{"compound": "an As vacancy near the interface of Al2O3 on In-terminated InAs(001)", "system": "8.2 Å into the InAs from interface 2, the lower cation-terminated (001) face of InAs against Al2O3, at a site bonded to 4 In", "method": "HSE06", "remark": "one site in one model; shallow levels aren't counted", "stable charge across the gap of InAs [e]": 1}